Calculated properties

Na2Mn(CO3)(SO4) (P21/m) by r2SCAN+U -> average volume per atom 13.4 Å³/atom
LiBa2GaS4 (P21/m, #11) by r2SCAN+rVV10 -> Ga quadrupolar coupling magnitude 5.21 MHz, Ga NQR frequency ν_NQR (highest line) 2.75 MHz